First-principles data

An H atom (neighbours Zn at 1.62 Å (which has 3 O), Zn at 1.63 Å (3 O); nearest O at 2.63 and 2.84 Å) at an O vacancy holding one H (charge -1; as H on metal; the missing O was bonded to 3 Zn; nearest metals Zn at 1.7 Å, Zn at 1.7 Å, Zn at 2.8 Å, Zn at 3.1 Å and In at 3.1 Å) in a-InZnO (In:Zn = 1:2) was studied in LAK on r2SCAN geometries (remark: such values missed their lab check, which had only other elements; a learned potential made the glass; it may ionize in a larger cell; metals trap two of the electrons, and in HSE06 such forms are almost never as stable as charge +1; includes a lasting rearrangement of the glass), where its ²H quadrupole coupling C_Q (eQV_zz/h) equals 0.060 MHz and its ηQ equals 0.81.
Within r2SCAN, an H atom (of a hydroxyl; nearest O at 0.966 and 2.57 Å; its O has Ga at 1.96 Å (which has 5 O), Ga at 1.97 Å (6 O), Ga at 2.33 Å (5 O)) at interstitial H (charge -1; as a hydroxyl; nearest metals Ga at 2.5 Å, Ga at 2.6 Å, Ga at 2.9 Å, Ga at 3.2 Å and Ga at 3.2 Å) in Ga2O3 (amorphous) (remark: such values missed their lab check, which had only other elements; a learned potential made the glass; it may ionize in a larger cell; metals trap two of the electrons) is found to have a ²H quadrupole coupling C_Q (eQV_zz/h) of 0.295 MHz and a ηQ of 0.05.
Within HSE06 on r2SCAN geometries, an H atom (of a hydroxyl; nearest O at 1.028 and 1.49 Å; its O has In at 2.16 Å (which has 6 O), In at 2.28 Å (5 O), In at 2.40 Å (6 O)) at interstitial H (charge -1; as a hydroxyl; nearest metals In at 2.3 Å, In at 2.7 Å, In at 2.7 Å, In at 2.8 Å and In at 3.1 Å) in amorphous In2O3 (remark: such values missed their lab check, which had only other elements; a learned potential made the glass; it may ionize in a larger cell; metals trap two of the electrons, and in HSE06 such forms are almost never as stable as charge +1; includes a lasting rearrangement of the glass) is found to have a ²H quadrupole coupling C_Q (eQV_zz/h) of 0.140 MHz and a ηQ of 0.13.
Within r2SCAN, an H atom (neighbours Ga at 1.62 Å (which has 3 O), In at 2.16 Å (5 O); nearest O at 2.69 and 2.78 Å) at an O vacancy holding two H (charge +2; as one H on metal and a hydroxyl; the missing O was bonded to 1 In, 2 Ga and 1 Zn; nearest metals Ga at 1.8 Å, Ga at 2.3 Å, In at 2.4 Å, Zn at 2.8 Å and Ga at 3.4 Å) in amorphous InGaZnO_x (In/Ga/Zn molar ratio 2/3/1) (remark: such values missed their lab check, which had only other elements; a learned potential made the glass) is found to have a ²H quadrupole coupling C_Q (eQV_zz/h) of 0.062 MHz and a ηQ of 0.37.
An H atom (neighbours Zn at 1.66 Å (which has 3 O), Zn at 1.70 Å (3 O); nearest O at 2.61 and 2.67 Å) at an O vacancy holding one H (charge -1; as H on metal; the missing O was bonded to 4 Zn; nearest metals Zn at 1.7 Å, Zn at 2.0 Å, Zn at 2.3 Å, Zn at 2.7 Å and Zn at 3.3 Å) in amorphous Ga-Zn oxide (Ga:Zn = 1:2) was studied in r2SCAN (remark: such values missed their lab check, which had only other elements; a learned potential made the glass; it may ionize in a larger cell; metals trap two of the electrons, and in HSE06 such forms are almost never as stable as charge +1; includes a lasting rearrangement of the glass), where its ²H quadrupole coupling C_Q (eQV_zz/h) equals 0.067 MHz and its ηQ equals 0.29.
An H atom (neighbours Zn at 1.65 Å (which has 3 O), Zn at 1.73 Å (4 O); nearest O at 2.20 and 2.61 Å) at interstitial H (charge -1; as H on metal; nearest metals Zn at 1.6 Å, Zn at 1.7 Å, Ga at 2.5 Å, Zn at 2.5 Å and Ga at 3.0 Å) in amorphous InGaZnO_x (In/Ga/Zn molar ratio 2/1/3) was studied in LAK on r2SCAN geometries (remark: such values missed their lab check, which had only other elements; a learned potential made the glass; usually not the lowest form at this charge), where its ²H quadrupole coupling C_Q (eQV_zz/h) equals 0.043 MHz and its ηQ equals 0.80.
An H atom (of a hydroxyl; nearest O at 0.975 and 2.20 Å; its O has Zn at 1.94 Å (which has 4 O), Zn at 2.02 Å (4 O), Zn at 2.12 Å (4 O)) at an O vacancy holding two H (charge +2; as one H on metal and a hydroxyl; the missing O was bonded to 1 Ga and 3 Zn; nearest metals Ga at 1.7 Å, Zn at 2.1 Å, Zn at 2.1 Å, Zn at 2.3 Å and Zn at 3.4 Å) in amorphous Ga-Zn oxide (Ga:Zn = 1:5) was studied in LAK on r2SCAN geometries (remark: such values missed their lab check, which had only other elements; a learned potential made the glass), where its ²H quadrupole coupling C_Q (eQV_zz/h) equals 0.268 MHz and its ηQ equals 0.04.
An H atom (neighbours In at 1.91 Å (which has 5 O), In at 2.02 Å (5 O); nearest O at 2.71 and 2.74 Å) at interstitial H (charge -1; as H on metal; nearest metals In at 1.9 Å, In at 2.0 Å, Zn at 2.9 Å, In at 3.1 Å and In at 3.1 Å) in a-InZnO (In:Zn = 2:1) was studied in LAK on r2SCAN geometries (remark: such values missed their lab check, which had only other elements; a learned potential made the glass; usually not the lowest form at this charge), where its ²H quadrupole coupling C_Q (eQV_zz/h) equals 0.056 MHz and its ηQ equals 0.10.
An H atom (neighbours In at 1.82 Å (which has 5 O), In at 1.90 Å (5 O); nearest O at 2.50 and 2.66 Å) at interstitial H (charge -1; as H on metal; nearest metals In at 1.8 Å, In at 1.9 Å, Zn at 2.2 Å, Zn at 3.5 Å and In at 3.5 Å) in a-InZnO (In:Zn = 5:1) was studied in HSE06 on r2SCAN geometries (remark: such values missed their lab check, which had only other elements; a learned potential made the glass; usually not the lowest form at this charge), where its ²H quadrupole coupling C_Q (eQV_zz/h) equals 0.066 MHz and its ηQ equals 0.27.
An H atom (neighbours Ga at 1.67 Å (which has 3 O), Ga at 1.74 Å (3 O); nearest O at 2.77 and 2.81 Å) at an O vacancy holding one H (charge +1; as H on metal; the missing O was bonded to 3 Ga; nearest metals Ga at 1.8 Å, Ga at 1.8 Å, Ga at 3.3 Å, Ga at 3.4 Å and Ga at 3.4 Å) in amorphous InGaZnO_x (In/Ga/Zn molar ratio 1/3/2) was studied in LAK on r2SCAN geometries (remark: such values missed their lab check, which had only other elements; a learned potential made the glass), where its ²H quadrupole coupling C_Q (eQV_zz/h) equals 0.091 MHz and its ηQ equals 0.13.
An H atom (neighbours Ga at 1.65 Å (which has 3 O), Zn at 1.83 Å (3 O); nearest O at 2.57 and 2.65 Å) at an O vacancy holding two H (charge +2; as one H on metal and a hydroxyl; the missing O was bonded to 2 In, 1 Ga and 1 Zn; nearest metals Zn at 1.8 Å, Ga at 1.9 Å, In at 2.8 Å, In at 2.8 Å and In at 3.2 Å) in amorphous In-Ga-Zn oxide (In:Ga:Zn = 3:2:1) was studied in r2SCAN (remark: such values missed their lab check, which had only other elements; a learned potential made the glass), where its ²H quadrupole coupling C_Q (eQV_zz/h) equals 0.076 MHz and its ηQ equals 0.11.
An H atom (of a hydroxyl; nearest O at 1.008 and 1.65 Å; its O has Ga at 2.00 Å (which has 4 O), Zn at 2.01 Å (4 O), Ga at 2.19 Å (3 O)) at interstitial H (charge -1; as a hydroxyl; nearest metals Ga at 2.5 Å, Zn at 2.5 Å, Ga at 2.5 Å, Ga at 2.7 Å and Ga at 2.8 Å) in a-GaZnO (Ga:Zn = 2:1) was studied in HSE06 on r2SCAN geometries (remark: such values missed their lab check, which had only other elements; a learned potential made the glass; metals trap two of the electrons), where its ²H quadrupole coupling C_Q (eQV_zz/h) equals 0.176 MHz and its ηQ equals 0.09.